According to MS2, wolframite-type scandium orthotantalate has a theoretical minimum direct energy gap of 4.352 eV.
At the SevenNet-0 (machine-learned potential) level, Cu3Au-type MnPt3 shows a bulk modulus of 222 GPa.